Computed values

Ba-Ir-Cu compound BaIr₂Cu (R3m), -1.2% (0001) biaxial strain
functional: r²SCAN
unit cell dimension a: 4.307 Å
c-axis length: 16.64 Å
ρ_calc: 10.90 g/cm^3
average distance from each atom to its closest neighbor: 2.650 Å
smallest first-neighbour distance of iridium: 2.492 Å
maximum first-shell Ir–neighbour separation r_max: 2.569 Å

Al₆N₅P (P31m)
functional: r²SCAN
unit cell dimension a: 5.601 Å
c-axis length: 5.164 Å
ρ_calc: 3.112 g/cm^3
average distance from each atom to its closest neighbor: 1.929 Å

zirconium germanate (Cmmm), -1.5% (010) biaxial strain
functional: r²SCAN
unit cell dimension a: 6.431 Å
length of lattice vector b: 6.703 Å
c-axis length: 3.020 Å
ρ_calc: 5.812 g/cm^3
average distance from each atom to its closest neighbor: 1.912 Å
smallest first-neighbour distance of oxygen: 1.847 Å

ordered Sn₀.₂₅Ge₀.₇₅ (R3m)
functional: r²SCAN
unit cell dimension a: 4.180 Å
c-axis length: 20.50 Å
ρ_calc: 5.403 g/cm^3
average distance from each atom to its closest neighbor: 2.510 Å
smallest first-neighbour distance of germanium: 2.456 Å
maximum first-shell Ge–neighbour separation r_max: 2.654 Å